## FePdMnNi (C2/m)
GGA-PBEsol results
remark: doubtful
volume: 12 Å³/atom

## SrPbCuO3 (C2/c)
GGA-PBEsol results
volume: 14 Å³/atom

## Cs2InBr3Cl2 (Cm)
r²SCAN results
volume: 40 Å³/atom

## Zr3Ni2PdAl3 (P-62m)
LAK results
volume: 17 Å³/atom